Formula & Space group & System & Functional & Result & experiment \\
\hline
ordered AlAs$_{0.5}$Sb$_{0.5}$ & R3m, rhombohedral & at the lattice parameters of Ga$_2$AsSb & hybrid DFT (HSE06) & calculated VBM–CBM gap 1.40 eV & - \\
CaMnCl4 & P2/m & - & LDA+U & calculated VBM–CBM gap 3.93 eV & - \\
hexagonal boron nitride & - & -4.5% biaxial strain parallel to (0001) & GW (G₀W₀@PBEsol) & calculated VBM–CBM gap 5.55 eV & unstrained BN (hexagonal, P63/mmc): band gap = 6.4 eV (approximate) \\
BAl3SbAs3 & P3m1 & - & hybrid DFT (HSE06) & D(E) averaged from about 0.2 eV below to about 0.2 eV above E$_F$ 0.032 states/eV per atom & - \\